{"compound": "4H-germanium carbide", "system": "ε_[0001] = -3%, uniaxial", "method": "r2SCAN+D3(BJ)-ATM", "lowest optical phonon at the zone centre (negative if imaginary) [cm⁻¹]": 122.6, "mean electronic relative permittivity": 7.421, "long-wavelength refractive index (mean over directions)": 2.724, "birefringence (extraordinary less ordinary index)": -0.038}
{"compound": "ordered Hf₀.₇₅Zr₀.₂₅O₂", "space_group": "#121", "system": "under biaxial strain of +1% in the (001) plane", "method": "DFT-r2SCAN", "lowest optical phonon at the zone centre (negative if imaginary) [cm⁻¹]": 36.16, "mean electronic relative permittivity": 4.826, "long-wavelength refractive index (mean over directions)": 2.197, "birefringence (extraordinary less ordinary index)": -0.135}
{"compound": "Rb₂HCl", "space_group": "#123", "method": "DFT-r2SCAN", "lowest optical phonon at the zone centre (negative if imaginary) [cm⁻¹]": 34.61}
{"compound": "W₄IrRh₃", "space_group": "#42", "method": "PET-OMat-S (machine-learned potential)", "lowest optical phonon at the zone centre (negative if imaginary) [cm⁻¹]": 86.73}
{"compound": "Al₈P₂As₄BiSb", "space_group": "#121", "method": "PET-OMat-S (machine-learned potential)", "lowest optical phonon at the zone centre (negative if imaginary) [cm⁻¹]": 55.61}
{"compound": "Sr₂CuF₈", "space_group": "#12", "method": "SevenNet-0 (machine-learned potential)", "lowest optical phonon at the zone centre (negative if imaginary) [cm⁻¹]": 33.89}
{"compound": "YScTa₂O₈", "space_group": "#82", "method": "MACE-MPA-0 (machine-learned potential)", "lowest optical phonon at the zone centre (negative if imaginary) [cm⁻¹]": 58.80}
{"compound": "ScPt₅Sb", "space_group": "#123", "method": "MACE-MPA-0 (machine-learned potential)", "lowest optical phonon at the zone centre (negative if imaginary) [cm⁻¹]": 76.13}